trigonal CuPdAu7 (#149) by LDA (remark: doubtful: it includes the strain energy of another functional's geometry) → energy of mixing from Pd2Au7 and Cu2Au7 in the P-31m structure -4.388 meV/atom